First-principles data

| compound | symmetry | theory | remark | ΔH<sub>mix</sub> relative to Hf<sub>2</sub>SeTe<sub>3</sub> (P-3m1) and Hf<sub>2</sub>STe<sub>3</sub> (P-3m1) [meV/atom] |
|---|---|---|---|---|
| Hf4SeSTe6 | P3m1, trigonal | DFT (LDA) | doubtful: it includes the strain energy of another functional's geometry | -0.296 |